Computed values

According to transition-state theory on optB88-vdW//r2SCAN+rVV10 (no better than guessing on published processes), the initial uptake of bis(acetylacetonato)dicarbonylruthenium with no inhibitor on bare Co(0001) versus amorphous SiO2 with 4.1 OH per nm² (precursor at 10 Pa) (remark: r2SCAN+rVV10 missed its lab check on sticking probabilities; first steps on ideal surfaces, not a film's selectivity; one patch of a glass that a learned potential made; the slab has a lower form; this approach missed its lab check on selectivity; uptake on Co(0001) may be too high; uptake on SiO2 is rough) has a log10 of the uptake rate on Co(0001) over that on SiO2 (250 °C) of 9.8 and a log10 of the uptake rate on Co(0001) over that on SiO2 (350 °C) of 8.8.